First-principles data

Task: estimate the r2SCAN meta-GGA result for FrSiH<sub>3</sub> (space group No. 62).
Answer: mean Bader charge (Fr) 0.83 e, mean Bader charge (Si) 1.36 e and mean Bader charge (H) -0.73 e

Task: estimate the r2SCAN meta-GGA result for Ca<sub>8</sub>RhAg<sub>2</sub> (space group No. 12).
Answer: electrons per atom (filled shells, Rh 4d) 9.2, band centre from the Fermi level (filled shells, Rh 4d) -1.95 eV, electrons per atom (filled shells, Ag 4d) 9.9 and band centre from the Fermi level (filled shells, Ag 4d) -5.09 eV

Q: What does r2SCAN+U give for CaLaFeTaO<sub>6</sub> (space group No. 7)?
A: The field gradient Vzz (Ca) is -2.19 ×10²¹ V/m², the field gradient's asymmetry (Ca) is 0.24, the quadrupole coupling size (Ca) is 2.16 MHz, the highest NQR line (Ca) is 0.460 MHz, the field gradient Vzz (La) is -10.9 ×10²¹ V/m² and the field gradient's asymmetry (La) is 0.43.

Q: What does r2SCAN+rVV10 shifted to the HSE06 gap give for C8H7NO4S (space group P-1)?
A: The computed onset above band gap is 0.05 eV, the onset of direct absorption at 10 per μm is 2.81 eV, the direct absorption at 589 nm is 0.00 per μm and the efficiency of an ideal solar cell 0.5 μm thick by direct absorption is 7.5 %.

Q: What does r2SCAN+rVV10 give for Cs<sub>4</sub>AgI<sub>3</sub> (space group No. 65)?
A: The volume is 55.6 Å³ per atom.

Q: What does r2SCAN meta-GGA give for SrNiPdSb2 (space group P4/nmm)?
A: The reflectance (450 nm) is 30 %, the reflectance (550 nm) is 41 %, the reflectance (633 nm) is 48 % and the reflectance (650 nm) is 50 %.

Q: What does r2SCAN+U give for FeHfTaO6 (space group P42nm)?
A: The electron mass (in the ab plane) is 20 m_e and the electron mass (along c) is 7.6 m_e.

Q: What does r2SCAN meta-GGA give for the 119Sn Mössbauer parameters of Ag<sub>4</sub>In<sub>3</sub>Sn<sub>2</sub> (space group No. 12)?
A: The isomer shift against CaSnO3 or SnO2 (Sn) is 2.48 mm/s, the quadrupole splitting (Sn) is 0.59 mm/s, the field gradient Vzz (Sn) is -7.01 ×10²¹ V/m² and the field gradient's asymmetry (Sn) is 0.33.